DFT results

* ordered In0.5Ga0.5Se0.875Te0.125 (P3m1): LDA (remark: doubtful: the gap is so narrow that the bands may be crossed or inverted) theoretical band gap 0.1 eV
* Ni5In2 (Cccm): LDA density of states N(E) averaged over approximately EF ± 0.4 eV 1.016 states/eV per atom